Computed values

Q: What does HSEsol give for a (001)-oriented CoHfSi2 surface (#63) (5.8 Å film) (remark: doubtful: it includes the strain energy of another functional's geometry)?
A: The specific surface energy is 2.03 J m⁻².

Task: estimate the DFT (PBEsol) result for a neutral Pd monovacancy (VPd) in PdNF (#2) (36-atom cell, from the pure elements).
Answer: formation energy 0.56 eV